HSE06 predicts that hexagonal TlAs4O6I (P6/mmm) has a computed E_g of 3.67 eV.
r²SCAN gives tetragonal ZrMgSc2As4 (I4/mmm) a computed E_g of 0.00 eV.
DD-r2SCANH with spin-orbit coupling predicts that monoclinic Pb2TlBr4Cl3 (C2/m) has a computed E_g of 3.08 eV.
HSE06 gives tetragonal SrRb2Cl4 (I-42d) a computed E_g of 6.29 eV.
r²SCAN predicts that chalcopyrite BeSiN2 (I-42d) has a computed E_g of 4.20 eV.
r²SCAN gives orthorhombic SnRh2Ge (Pmmn) (no spin) a computed E_g of 0.00 eV.
DD-r2SCANH with spin-orbit coupling gives post-aragonite BaCO3 a computed E_g of 8.41 eV.
HSE06 predicts that Pb(AsF6)F3 (C2/c) has a computed E_g of 3.09 eV.
r2SCAN+rVV10 gives tetragonal BeNH (P4/nmm) a computed E_g of 3.85 eV.
r2SCAN+rVV10 predicts that rhombohedral Cd3Tl2Br8 (R-3m) has a computed E_g of 3.36 eV.
r²SCAN predicts that cubic Ga3Rh4Ge (Im-3m) has a computed E_g of 0.00 eV.
HSE06 predicts that rhombohedral Cu2Ca3P2S (R-3m) has a computed E_g of 0.60 eV.
HSE06 predicts that rhombohedral Hg3PCl3 (R-3m) has a computed E_g of 2.66 eV.
r2SCAN+rVV10 gives orthorhombic PtSr (Cmcm) a computed E_g of 0.00 eV.
r2SCAN+rVV10 gives MAX-phase AlTi2N a computed E_g of 0.00 eV. Experimentally, AlTi2N (P63/mmc) has a band gap of 0 eV (MAX phase, a metal, no gap).
DD-r2SCANH with spin-orbit coupling gives triclinic In2K2Rb2O3 (P-1) a computed E_g of 2.08 eV.